{"formula": "Mg3Hg2Se5", "sg": "Imm2", "case": "(100) surface", "xc": "r2SCAN+rVV10", "surface energy [J m-2]": 0.49}
{"formula": "barium aluminate", "sg": "P212121", "case": "(001)-oriented surface", "xc": "r2SCAN", "surface energy [J m-2]": 1.37}
{"formula": "Al2 Dy1 Ni1", "sg": "Cmcm", "xc": "r2SCAN", "ρ [g/cm³]": 6.50, "E_hull (compound itself excluded from the hull) [meV atom⁻¹]": -33, "density of states at the Fermi level [per eV per atom]": 0.39}
{"formula": "Cd1 Mg4 Se5", "sg": "P3m1", "case": "Li_Mg defect", "xc": "r2SCAN+rVV10, against HSE06's band edges", "deepest defect level measured from the nearest band edge [eV]": 0.52, "acceptor energy level EA measured from the top of the valence band [eV]": 0.52}
{"formula": "O13 Sc2 Se5", "sg": "P-1", "xc": "r2SCAN+rVV10", "incompressibility [GPa]": 42}
{"formula": "V2Mo2C3", "sg": "C2/m", "xc": "PBEsol", "shear modulus of elasticity [GPa]": 172, "Young modulus [GPa]": 424}
{"formula": "barite-type barium manganate", "xc": "HSE06", "theoretical direct band gap [eV]": 1.82}
{"formula": "CaNd2Te4", "sg": "I-42d", "case": "(110) surface", "xc": "r2SCAN", "ΔE_ads of undissociated H2 at the r²SCAN level [eV]": -0.14}
{"formula": "C3 Dy2 Fe17", "sg": "R-3m", "xc": "r2SCAN", "ρ [g/cm³]": 7.95, "E_hull (compound itself excluded from the hull) [meV atom⁻¹]": 46, "density of states at the Fermi level [per eV per atom]": 0.51}
{"formula": "Bi16 Ca16 Cr1 Mg7", "sg": "P1", "xc": "r2SCAN+rVV10", "volume [Å³/atom]": 30.7}
{"formula": "Na4SeS", "sg": "P4/mmm", "xc": "DD-RSH-CAM", "theoretical DD-RSH-CAM band gap [eV]": 4.74}
{"formula": "Mg4 S6 Si1", "sg": "Cc", "xc": "HSE06", "theoretical direct band gap [eV]": 3.82}
{"formula": "Ga1 O9 V3", "sg": "P21/m", "xc": "HSE06", "theoretical direct band gap [eV]": 1.81, "ρ [g/cm³]": 4.59, "E_hull (compound itself excluded from the hull) [meV atom⁻¹]": 227}
{"formula": "scandium selenite", "sg": "P63/m", "xc": "HSE06", "theoretical energy band gap [eV]": 5.72}
{"formula": "β-sodium gallate", "xc": "the study of doping limits (r2SCAN, against HSE06's band edges)", "n-type pinning energy below the CBM [eV]": -0.93, "p-type Fermi level limit above Ev [eV]": 1.09}
{"formula": "RbMoO2(AsO4)", "sg": "Fddd", "xc": "HSE06", "theoretical energy band gap [eV]": 4.28}
{"formula": "Ti2Ta2Ni2C", "sg": "I-4m2", "xc": "r2SCAN", "shear modulus of elasticity [GPa]": 97, "Young modulus [GPa]": 253}
{"formula": "Ag3 Pd4", "sg": "R-3m", "case": "(10-17)-oriented surface", "xc": "RPBE", "non-dissociative O2 adsorption energy with the RPBE functional [eV]": -0.40}
{"formula": "Fe1 Mo7 O56 P16", "sg": "P-1", "xc": "r2SCAN+U", "shear modulus of elasticity [GPa]": 49, "Young modulus [GPa]": 116}
{"formula": "BST50", "sg": "I4mm", "case": "(001)-oriented surface, another cut", "xc": "r2SCAN", "remark": "may be polar", "surface energy [J m-2]": 1.32}
{"formula": "Al2 Au3 Sr3", "sg": "Cmcm", "xc": "r2SCAN", "incompressibility [GPa]": 44}
{"formula": "Ag3 Cd1 Mg6", "sg": "P21/m", "xc": "r2SCAN", "theoretical energy band gap [eV]": 0.00}
{"formula": "Al2 O5 Sr2", "sg": "Ima2", "case": "Ni_i defect", "xc": "r2SCAN, against HSE06's band edges", "donor ionization energy [eV]": 1.78, "deepest defect level measured from the nearest band edge [eV]": 1.80}
{"formula": "indium manganite", "sg": "P63/mmc", "xc": "r2SCAN", "formation enthalpy [eV/atom]": -1.97}